With r²SCAN with spin-orbit coupling, we obtain for the thallium bismuth selenide Tl₃BiSe₃ in R3m an overall single-axis fraction of the CBM spin texture (r2SCAN) of 50 % and a r2SCAN VBM valley splitting of 0.000 meV.